DFT results

| Compound | Space group | Method | Calculated least direct gap by G0W0 with spin-orbit coupling [eV] | Calculated excess of the least direct gap over the band gap by G0W0 with spin-orbit coupling [eV] |
|---|---|---|---|---|
| orthorhombic Bi2O3 (bismuth oxide) | Cmc2_1 | G0W0 from r2SCAN (with r2SCAN's spin-orbit coupling added) | 4.04 | 0.25 |
| Ga4Al2Te3S3 | Cm | G0W0 from r2SCAN (with r2SCAN's spin-orbit coupling added) | 1.63 | 0.14 |
| Bi2TeO6 | Cmce | G0W0 from r2SCAN (with r2SCAN's spin-orbit coupling added) | 3.26 | 0.02 |
| triclinic Li(CF4)3(PF6) | P-1 | G0W0 from r2SCAN | 14.00 | 0.00 |
| orthorhombic TlTaS3 | Pnma | G0W0 from r2SCAN (with r2SCAN's spin-orbit coupling added) | 1.15 | 0.03 |
| trigonal ordered Ge0.625Si0.375O2 | P3_121 | G0W0 from r2SCAN (with r2SCAN's spin-orbit coupling added) | 7.77 | 0.05 |
| HgC4F6 | P-1 | G0W0 from r2SCAN (with r2SCAN's spin-orbit coupling added) | 7.24 | 0.30 |
| hexagonal ordered AlTe0.5Se0.5 | P6_3mc | G0W0 from r2SCAN (with r2SCAN's spin-orbit coupling added) | 2.53 | 0.52 |
| tetragonal Tl2MgSnTe4 | P4/nbm | G0W0 from r2SCAN (with r2SCAN's spin-orbit coupling added) | 1.11 | 0.50 |
| rhombohedral Ga3SbTe3 | R3m | G0W0 from r2SCAN (with r2SCAN's spin-orbit coupling added) | 0.99 | 0.13 |
| triclinic ordered K0.5Na0.5Bi2VO6 | P1 | G0W0 from r2SCAN (with r2SCAN's spin-orbit coupling added) | 4.42 | 0.05 |
| hexagonal BF3 (boron trifluoride) | P6_3/m | G0W0 from r2SCAN | 14.75 | 0.45 |
| rhombohedral Zn3(BO3)2 (zinc orthoborate) | R-3c | G0W0 from r2SCAN (with r2SCAN's spin-orbit coupling added) | 4.88 | 0.00 |
| orthorhombic AlSI | Pca2_1 | G0W0 from r2SCAN (with r2SCAN's spin-orbit coupling added) | 4.88 | 0.02 |
| tetragonal Ca4As2Te | I-42d | G0W0 from r2SCAN (with r2SCAN's spin-orbit coupling added) | 2.82 | 0.14 |
| BiAlO3 | P212121 | G0W0 from r2SCAN (with r2SCAN's spin-orbit coupling added) | 5.09 | 0.17 |
| PbF2 | P-62m | G0W0 from r2SCAN (with r2SCAN's spin-orbit coupling added) | 5.28 | 0.07 |
| orthorhombic Cd3SeS2 | Cmc2_1 | G0W0 from r2SCAN (with r2SCAN's spin-orbit coupling added) | 2.17 | 0.00 |
| tetragonal Ge2SiO6 | P4_2/mnm | G0W0 from r2SCAN (with r2SCAN's spin-orbit coupling added) | 5.67 | 0.00 |
| Bi2Zr2O7 | Fd-3m | G0W0 from r2SCAN (with r2SCAN's spin-orbit coupling added) | 3.69 | 0.04 |
| gamma-indium(III) selenide | P6_1 | G0W0 from r2SCAN (with r2SCAN's spin-orbit coupling added) | 2.17 | 0.00 |
| monoclinic Fr3KPt2BiSb3 | P2_1/m | G0W0 from r2SCAN (with r2SCAN's spin-orbit coupling added) | 1.31 | 0.25 |
| orthorhombic BaSnS3 | Pnma | G0W0 from r2SCAN (with r2SCAN's spin-orbit coupling added) | 2.15 | 0.21 |
| hexagonal In2Te3 (indium(III) telluride) | P6_1 | G0W0 from r2SCAN (with r2SCAN's spin-orbit coupling added) | 1.61 | 0.00 |